With DFT-r2SCAN, we obtain for a freestanding nanowire (growth direction [110], diameter 1.03 nm) of metallic silver (Fm-3m, cubic) (14 atoms per repeat, 300 K, current along the wire) (remark: not checked against measurements) a ballistic conductance of 9.99 G₀, a ballistic conductance per cross-sectional area of 0.928 ×10¹⁵ S/m², a ratio to the bulk's ballistic conductance per area of 1.02 and a ratio to the bulk's conductivity (at the same constant relaxation time) of 0.998. With PBEsol + non-self-consistent spin-orbit coupling on rescaled r2SCAN geometries, we obtain for a free-standing 0.47 nm diameter [100] nanowire of Au (Fm-3m) (4 atoms per repeat, 300 K, current along the wire) (remark: not checked against measurements) a ballistic conductance (Fermi level shifted by -0.2 eV) of 2.26 G₀, a ballistic conductance (Fermi level shifted by -0.1 eV) of 2.94 G₀, a ballistic conductance (Fermi level shifted by +0.1 eV) of 3.00 G₀ and a ballistic conductance (Fermi level shifted by +0.2 eV) of 3.02 G₀. Calculations on a freestanding nanowire (growth direction [10-10], diameter 1.16 nm) of osmium (P6_3/mmc, hexagonal) (36 atoms per repeat, 300 K, current along the wire) with RPBE on rescaled r2SCAN geometries (remark: not checked against measurements; functionals differ widely on its moments) yield a ballistic conductance (Fermi level shifted by -0.2 eV) of 7.30 G₀, a ballistic conductance (Fermi level shifted by -0.1 eV) of 7.98 G₀, a ballistic conductance (Fermi level shifted by +0.1 eV) of 8.95 G₀ and a ballistic conductance (Fermi level shifted by +0.2 eV) of 9.12 G₀. Calculations on a freestanding nanowire (growth direction [100], diameter 0.47 nm) of titanium disilicide (Fddd, orthorhombic) (with a the shortest axis and c the longest, 6 atoms per repeat, as Ti2Si4, 300 K, current along the wire) with PBEsol on rescaled r2SCAN geometries (remark: not checked against measurements; partly reconstructed from the ideal cut; another spin state competes) yield a ballistic conductance of 0.991 G₀, a ballistic conductance per cross-sectional area of 0.441 ×10¹⁵ S/m², a ratio to the bulk's ballistic conductance per area of 0.656, a ratio to the bulk's conductivity (at the same constant relaxation time) of 0.237 and a share of the ballistic conductance in the majority spin channel of 100 %. Calculations on a freestanding nanowire (growth direction [0001], diameter 0.59 nm) of molybdenum monophosphide (P-6m2, hexagonal) (6 atoms per repeat, as Mo3P3, 300 K, current along the wire) with DFT-r2SCAN (remark: not checked against measurements) yield a ballistic conductance (Fermi level shifted by -0.2 eV) of 0.971 G₀, a ballistic conductance (Fermi level shifted by -0.1 eV) of 0.999 G₀, a ballistic conductance (Fermi level shifted by +0.1 eV) of 1.29 G₀ and a ballistic conductance (Fermi level shifted by +0.2 eV) of 2.43 G₀. With DFT-r2SCAN, we obtain for a freestanding nanowire (growth direction [100], diameter 1.01 nm) of molybdenum (Im-3m, cubic) (16 atoms per repeat, 300 K, current along the wire) (remark: not checked against measurements) a ballistic conductance (Fermi level shifted by -0.2 eV) of 10.2 G₀, a ballistic conductance (Fermi level shifted by -0.1 eV) of 14.4 G₀, a ballistic conductance (Fermi level shifted by +0.1 eV) of 14.0 G₀ and a ballistic conductance (Fermi level shifted by +0.2 eV) of 16.6 G₀. With DFT-r2SCAN, we obtain for a free-standing 0.63 nm diameter [110] nanowire of Ta (Im-3m) (8 atoms per repeat, 300 K, current along the wire) (remark: not checked against measurements; magnetic here, unlike the bulk, perhaps spuriously; functionals differ widely on its moments; its moments gain little, and may vanish with more k-points; very sensitive to the Fermi level) a ballistic conductance of 2.13 G₀, a ballistic conductance per cross-sectional area of 0.533 ×10¹⁵ S/m², a ratio to the bulk's ballistic conductance per area of 0.313, a ratio to the bulk's conductivity (at the same constant relaxation time) of 0.170 and a share of the ballistic conductance in the majority spin channel of 46 %. With PBEsol on rescaled r2SCAN geometries, we obtain for a freestanding nanowire (growth direction [100], diameter 1.15 nm) of rhodium monosilicide (P2_13, cubic) (38 atoms per repeat, as Rh19Si19, 300 K, current along the wire) (remark: not checked against measurements) a ballistic conductance of 3.73 G₀, a ballistic conductance per cross-sectional area of 0.278 ×10¹⁵ S/m², a ratio to the bulk's ballistic conductance per area of 2.83 and a ratio to the bulk's conductivity (at the same constant relaxation time) of 1.74. With DFT-r2SCAN, we obtain for a free-standing 1.53 nm diameter [110] nanowire of IrAl (Pm-3m) (58 atoms per repeat, as Al29Ir29, 300 K, current along the wire) (remark: not checked against measurements; magnetic here, unlike the bulk, perhaps spuriously; functionals differ widely on its moments; its moments gain little, and may vanish with more k-points; the k-mesh may miscount a channel) a ballistic conductance of 10.2 G₀, a ballistic conductance per cross-sectional area of 0.429 ×10¹⁵ S/m², a ratio to the bulk's ballistic conductance per area of 1.40, a ratio to the bulk's conductivity (at the same constant relaxation time) of 0.596 and a share of the ballistic conductance in the majority spin channel of 42 %. Calculations on a freestanding nanowire (growth direction [100], diameter 0.48 nm) of PtAl intermetallic (P2_13, cubic) (6 atoms per repeat, as Al3Pt3, 300 K, current along the wire) with PBEsol + non-self-consistent spin-orbit coupling on rescaled r2SCAN geometries (remark: not checked against measurements; partly reconstructed from the ideal cut) yield a ballistic conductance of 3.00 G₀, a ballistic conductance per cross-sectional area of 1.31 ×10¹⁵ S/m², a ratio to the bulk's ballistic conductance per area of 6.61 and a ratio to the bulk's conductivity (at the same constant relaxation time) of 10.1. With RPBE on rescaled r2SCAN geometries, we obtain for a freestanding nanowire (growth direction [100], diameter 0.59 nm) of titanium monosilicide (Pnma, orthorhombic) (12 atoms per repeat, as Ti6Si6, 300 K, current along the wire) (remark: not checked against measurements; partly reconstructed from the ideal cut) a ballistic conductance (Fermi level shifted by -0.2 eV) of 0.918 G₀, a ballistic conductance (Fermi level shifted by -0.1 eV) of 0.620 G₀, a ballistic conductance (Fermi level shifted by +0.1 eV) of 0.447 G₀ and a ballistic conductance (Fermi level shifted by +0.2 eV) of 0.819 G₀. With PBEsol + non-self-consistent spin-orbit coupling on rescaled r2SCAN geometries, we obtain for a freestanding nanowire (growth direction [2-1-10], diameter 0.58 nm) of dipalladium silicide (P-62m, hexagonal) (12 atoms per repeat, as Pd8Si4, 300 K, current along the wire) (remark: not checked against measurements; partly reconstructed from the ideal cut) a ballistic conductance of 1.17 G₀, a ballistic conductance per cross-sectional area of 0.349 ×10¹⁵ S/m², a ratio to the bulk's ballistic conductance per area of 0.999 and a ratio to the bulk's conductivity (at the same constant relaxation time) of 0.431. Calculations on a freestanding nanowire (growth direction [110], diameter 1.65 nm) of moly disilicide (I4/mmm, tetragonal) (72 atoms per repeat, as Mo24Si48, 300 K, current along the wire) with PBEsol on rescaled r2SCAN geometries (remark: not checked against measurements; the k-mesh may miscount a channel) yield a ballistic conductance (Fermi level shifted by -0.2 eV) of 6.09 G₀, a ballistic conductance (Fermi level shifted by -0.1 eV) of 5.58 G₀, a ballistic conductance (Fermi level shifted by +0.1 eV) of 6.39 G₀ and a ballistic conductance (Fermi level shifted by +0.2 eV) of 8.33 G₀. Calculations on a freestanding nanowire (growth direction [111], diameter 1.58 nm) of aluminium (Fm-3m, cubic) (85 atoms per repeat, 300 K, current along the wire) with PBEsol on rescaled r2SCAN geometries (remark: not checked against measurements) yield a ballistic conductance (Fermi level shifted by -0.2 eV) of 21.9 G₀, a ballistic conductance (Fermi level shifted by -0.1 eV) of 22.2 G₀, a ballistic conductance (Fermi level shifted by +0.1 eV) of 19.2 G₀ and a ballistic conductance (Fermi level shifted by +0.2 eV) of 19.9 G₀. With DFT-r2SCAN, we obtain for a freestanding nanowire (growth direction [110], diameter 1.29 nm) of niobium monoarsenide (I4_1md, tetragonal) (36 atoms per repeat, as Nb18As18, 300 K, current along the wire) (remark: not checked against measurements; partly reconstructed from the ideal cut; the k-mesh may miscount a channel) a ballistic conductance (Fermi level shifted by -0.2 eV) of 5.76 G₀, a ballistic conductance (Fermi level shifted by -0.1 eV) of 5.88 G₀, a ballistic conductance (Fermi level shifted by +0.1 eV) of 4.24 G₀ and a ballistic conductance (Fermi level shifted by +0.2 eV) of 4.07 G₀. With DFT-r2SCAN, we obtain for a freestanding nanowire (growth direction [010], diameter 0.47 nm) of iridium monosilicide (Pnma, orthorhombic) (4 atoms per repeat, as Ir2Si2, 300 K, current along the wire) (remark: not checked against measurements; very sensitive to the Fermi level) a ballistic conductance of 1.28 G₀, a ballistic conductance per cross-sectional area of 0.569 ×10¹⁵ S/m², a ratio to the bulk's ballistic conductance per area of 0.836 and a ratio to the bulk's conductivity (at the same constant relaxation time) of 1.50. Calculations on a freestanding nanowire (growth direction [010], diameter 0.45 nm) of ruthenium silicide Ru2Si (Pnma, orthorhombic) (5 atoms per repeat, as Ru3Si2, 300 K, current along the wire) with DFT-r2SCAN (remark: not checked against measurements; magnetic here, unlike the bulk, perhaps spuriously; a lower magnetic state may have been missed) yield a ballistic conductance of 1.60 G₀, a ballistic conductance per cross-sectional area of 0.762 ×10¹⁵ S/m², a ratio to the bulk's ballistic conductance per area of 1.01, a ratio to the bulk's conductivity (at the same constant relaxation time) of 1.71 and a share of the ballistic conductance in the majority spin channel of 39 %. Calculations on a freestanding nanowire (growth direction [100], diameter 1.2 nm) of tantalum monophosphide (I4_1md, tetragonal) (24 atoms per repeat, as Ta12P12, 300 K, current along the wire) with PBEsol on rescaled r2SCAN geometries (remark: not checked against measurements; functionals differ widely on its moments; another spin state competes; the k-mesh may miscount a channel) yield a ballistic conductance of 6.07 G₀, a ballistic conductance per cross-sectional area of 0.419 ×10¹⁵ S/m², a ratio to the bulk's ballistic conductance per area of 8.22, a ratio to the bulk's conductivity (at the same constant relaxation time) of 3.36 and a share of the ballistic conductance in the better-conducting spin channel of 52 %. With DFT-r2SCAN, we obtain for a free-standing 0.98 nm diameter [110] nanowire of TiN (Fm-3m) (24 atoms per repeat, as Ti12N12, 300 K, current along the wire) (remark: not checked against measurements; a lower magnetic state may have been missed; magnetic here, unlike the bulk, perhaps spuriously; very sensitive to the Fermi level) a ballistic conductance (Fermi level shifted by -0.2 eV) of 4.36 G₀, a ballistic conductance (Fermi level shifted by -0.1 eV) of 4.22 G₀, a ballistic conductance (Fermi level shifted by +0.1 eV) of 5.99 G₀ and a ballistic conductance (Fermi level shifted by +0.2 eV) of 4.36 G₀. With PBEsol + non-self-consistent spin-orbit coupling on rescaled r2SCAN geometries, we obtain for a freestanding nanowire (growth direction [10-10], diameter 0.46 nm) of tantalum(III) nitride (P-6m2, hexagonal) (8 atoms per repeat, as Ta4N4, 300 K, current along the wire) (remark: not checked against measurements; partly reconstructed from the ideal cut; gapped, so only thermal carriers conduct and the value is very unsure) a ballistic conductance of 0.000 G₀, a ballistic conductance per cross-sectional area of 0.000 ×10¹⁵ S/m², a ratio to the bulk's ballistic conductance per area of 0.0007 and a ratio to the bulk's conductivity (at the same constant relaxation time) of 0.0002. Calculations on a freestanding nanowire (growth direction [100], diameter 0.99 nm) of niobium monophosphide (I4_1md, tetragonal) (16 atoms per repeat, as Nb8P8, 300 K, current along the wire) with PBEsol on rescaled r2SCAN geometries (remark: not checked against measurements) yield a ballistic conductance of 3.74 G₀, a ballistic conductance per cross-sectional area of 0.383 ×10¹⁵ S/m², a ratio to the bulk's ballistic conductance per area of 5.94, a ratio to the bulk's conductivity (at the same constant relaxation time) of 2.40 and a share of the ballistic conductance in the majority spin channel of 56 %. With PBEsol on rescaled r2SCAN geometries, we obtain for a freestanding nanowire (growth direction [100], diameter 1.84 nm) of ruthenium monoaluminide (Pm-3m, cubic) (60 atoms per repeat, as Al30Ru30, 300 K, current along the wire) (remark: not checked against measurements; functionals differ widely on its moments; the k-mesh may miscount a channel) a ballistic conductance (Fermi level shifted by -0.2 eV) of 37.1 G₀, a ballistic conductance (Fermi level shifted by -0.1 eV) of 36.6 G₀, a ballistic conductance (Fermi level shifted by +0.1 eV) of 36.0 G₀ and a ballistic conductance (Fermi level shifted by +0.2 eV) of 34.8 G₀. Calculations on a free-standing 0.48 nm diameter [111] nanowire of Cu (Fm-3m) (10 atoms per repeat, 300 K, current along the wire) with DFT-r2SCAN (remark: not checked against measurements; partly reconstructed from the ideal cut) yield a ballistic conductance of 3.00 G₀, a ballistic conductance per cross-sectional area of 1.26 ×10¹⁵ S/m², a ratio to the bulk's ballistic conductance per area of 1.13 and a ratio to the bulk's conductivity (at the same constant relaxation time) of 1.09. With PBEsol on rescaled r2SCAN geometries, we obtain for a free-standing 0.85 nm diameter [2-1-10] nanowire of WC (P-6m2) (16 atoms per repeat, as W8C8, 300 K, current along the wire) (remark: not checked against measurements; functionals differ widely on its moments; its moments gain little, and may vanish with more k-points) a ballistic conductance (Fermi level shifted by -0.2 eV) of 4.73 G₀, a ballistic conductance (Fermi level shifted by -0.1 eV) of 6.28 G₀, a ballistic conductance (Fermi level shifted by +0.1 eV) of 5.70 G₀ and a ballistic conductance (Fermi level shifted by +0.2 eV) of 6.78 G₀.